Calculated properties

crystal; symmetry; case; theory; remark; result
monoclinic ZrPt2S2Se4; Cm; ultrathin sheet, 2 layers thick; r2SCAN+D3(BJ); doubtful; ionization potential (IP) 5.85 eV
D022 TiAl3; I4/mmm; Mo substituting for Al (site 2 of 2), 1 in 27; r2SCAN; -; density of states N(E) averaged over approximately EF ± 0.4 eV 0.466 states/eV per atom
tetragonal HfZrGa2 (110) surface; I4_1md; 6.8-Å-thick slab; HSE06; doubtful: it includes the strain energy of another functional's geometry; surface energy σ 1.79 J m⁻²
cubic BaSrTiRuO6; F-43m; -; AM05; -; atomic volume 12.2 Å3/atom
MgAuIn; -; (110) film, about 9 Å thick, with Ag for the outermost Au; PBEsol; -; "nearest-neighbor distance averaged over all atoms 2.731 Å; geometric thickness (center to center of the outermost atoms) 6.895 Å; distance from a substituent to the closest unsubstituted atom of the slab 2.732 Å"
orthorhombic TiV3; Cmcm; -; LDA; -; density of states N(E) averaged over approximately EF ± 0.2 eV 1.687 states/eV per atom
NbAs2; C2/m; Ga substituting for As (8-fold site), 1 in 24; r2SCAN; -; substitutional energy 1.66 eV
scheelite-type scandium vanadate; I4_1/a; substitutional Ru impurity at the Sc site, substituted fraction x = 1/10; r2SCAN; -; "cell spin magnetic moment 1 μ_B; maximum atom-resolved spin moment 0.735 μ_B"
1T-palladium ditelluride; -; substitutional Co impurity at the Pd site, substituted fraction x = 1/9; HISS; -; density of states N(E) averaged over approximately EF ± 0.4 eV 0.327 states/eV per atom
tetragonal Ti4CoPd; P4/mmm; -; MACE-MPA-0 (machine-learned potential); "doubtful: it relaxed to a cell whose proportions differ from the given one's by over 8%; without LO-TO splitting"; highest optical phonon frequency at Γ 317 cm-1
monoclinic KTl2Br3; C2/m; substitutional Te impurity at the Br site (site 2 of 2), substituted fraction x = 1/15; N12-SX; -; "computed max. energy gap near EF 2.144 eV; computed energy of the lowest unoccupied state relative to the highest occupied state 1.156 eV; cell spin magnetic moment 1 μ_B; maximum atom-resolved spin moment 0.446 μ_B"
Al4Hf2ZrC6; R-3m; neutral H interstitial, 52-atom cell; r2SCAN+SOC; -; density of states N(E) averaged over approximately EF ± 0.4 eV 0.084 states/eV per atom
Bi3Sb3S4Te5; P1; sheet, 2 layers; sX-LDA; doubtful; conduction band minimum below the vacuum level 4.64 eV
filled Re3B-type V3PN (110) surface; -; 8.8-Å-thick slab; HSE06; doubtful: it includes the strain energy of another functional's geometry; surface energy σ 2.28 J m⁻²
monoclinic LaYFe2CSi2; Cm; -; r2SCAN; -; "calculated density 5.845 g/cc; nearest-neighbor distance averaged over all atoms 2.169 Å; lattice constant a 10.76 Å; b-axis lattice constant 3.972 Å; cell length c 6.943 Å; β angle of the conventional unit cell 128.7 degrees"
B-V2O5; C2/c; N substituting for O (site 1 of 3), 10% N; LDA+U; -; "cell spin magnetic moment 1 μ_B; maximum atom-resolved spin moment 0.550 μ_B"